DFT results

silanol-terminated SiO2 (α-cristobalite, (101) face) with 4.9 single ≡Si–OH sites per nm², Sn atom (in C6H18N3O3Sn; bonded to 3 N, and to O of the surface) of the adsorbed product of the step O-Sn(NMe2)3* + O3 → O-Sn(NMe2)2(NMeCH2-OOOH)* (earlier: Sn(NMe2)4 binds at O-H and loses NMe2 as HNMe2), surface coverage 0.61 nm⁻²
functional: PBEsol ΔSCF on r2SCAN+rVV10 geometries
remark: its lab check passed, but had no case like this; its calibration, in a metal, may not carry over; the product may have lower forms
BE(Sn 3d5/2) relative to E_vac of the surface prior to adsorption (single-line experimental calibration): 492.60 eV